Computed values

When HF with O=C(O)C(F)F, 260 °C, 10000 Pa is calculated with B3LYP-D3(BJ) saddle energies with OrbMol vibrations in Eyring rates (remark: the pressure is the additive's, beside 1,000 Pa of HF), the helper's share of the nitride's rate is 0.93, the log10 of the nitride's etch rate in nm/min is -1.65 and the log10 of the selectivity for nitride is 3.83. When HF with trifluoroacetic acid, 250 °C, 5000 Pa is calculated with B3LYP-D3(BJ) saddle energies with OrbMol vibrations in Eyring rates (remark: the pressure is the additive's, beside 1,000 Pa of HF), the helper's share of the nitride's rate is 0.96, the log10 of the nitride's etch rate in nm/min is -1.46 and the log10 of the selectivity for nitride is 4.23.